{"formula": "orthorhombic Rh2Sn3Pb", "sg": "Fmm2", "case": "at 3 GPa", "xc": "DFT-PBEsol", "lowest zone-center optical phonon frequency (negative if imaginary) [1/cm]": 87.13}
{"formula": "tetragonal Al2PAs", "sg": "P-4m2", "case": "at 4 GPa", "xc": "DFT (LDA)", "calculated electronic band gap [eV]": 1.01}
{"formula": "A15 V3Ir", "sg": "Pm-3n", "case": "+1.2% biaxial strain in the (111) plane", "xc": "DFT-r2SCAN", "DOS within ~0.2 eV of E_F [states/eV per atom]": 0.522, "strain energy per atom [meV atom⁻¹]": 4.964, "⟨σ_∥⟩ (tension positive) [GPa]": 4.865}
{"formula": "monoclinic Sc5GaN6", "sg": "P2/m", "xc": "DFT-HSE06", "calculated E_g^dir [eV]": 1.339, "direction-averaged hole mass m_h (harmonic mean) [m_0]": 0.395}
{"formula": "monoclinic Y2Ag2Se3S", "sg": "Cm", "xc": "revTPSS", "remark": "doubtful: it includes the strain energy of another functional's geometry", "ΔE_f [eV atom⁻¹]": -1.26}
{"formula": "monoclinic SnSi5", "sg": "P2/m", "xc": "DFT-PBEsol", "ΔE_f [eV atom⁻¹]": 0.08}
{"formula": "NbIrLi", "sg": "P-62m", "xc": "DFT-r2SCAN", "atomic volume [Å3/atom]": 14.7}
{"formula": "trigonal GaSc2In3N6", "sg": "P3m1", "xc": "DFT-HSE06", "atomic volume [Å3/atom]": 11.6}
{"formula": "monoclinic CsK2RbAu2P2", "sg": "Pm", "case": "-1% biaxial strain in the (001) plane", "xc": "DFT-HSE06", "remark": "without LO-TO splitting", "top zone-centre optical mode [1/cm]": 307}
{"formula": "tetragonal Mg5S2Te3", "sg": "I-4m2", "xc": "PBEsol+D3(BJ)", "electron effective mass m* [m_0]": 0.20}
{"formula": "cubic triiron silicide", "sg": "Fm-3m", "xc": "DFT-r2SCAN", "remark": "without LO-TO splitting", "top zone-centre optical mode [1/cm]": 346}
{"formula": "SrH4O2Br2", "sg": "C2/m", "xc": "HSEsol", "calculated electronic band gap [eV]": 6.01}